Calculations on As on Ga's site with added H near the interface of Al2O3 on As-terminated In0.5Ga0.5As(001) (5.5 Å into the In0.5Ga0.5As from interface 1, the upper As-terminated (001) face of In0.5Ga0.5As against Al2O3) with TASK (remark: one site in one model; shallow levels aren't counted; the passivant doesn't stay bonded at the defect) yield a stable charge state q at EF = EV (In0.5Ga0.5As) of 1 e and an equilibrium charge state with EF at the conduction band edge of In0.5Ga0.5As of -1 e.

With TASK, we obtain for an In vacancy near the interface of pseudomorphic In0.5Ga0.5As on InP(001) (0.8 Å into the InP from interface 1, at a site bonded to 2 As + 2 P) (remark: one site in one model; shallow levels aren't counted; the defect moves or rebonds away from this site) a stable charge state q at EF = EV (In0.5Ga0.5As) of 1 e and an equilibrium charge state with EF at the conduction band edge of In0.5Ga0.5As of -3 e.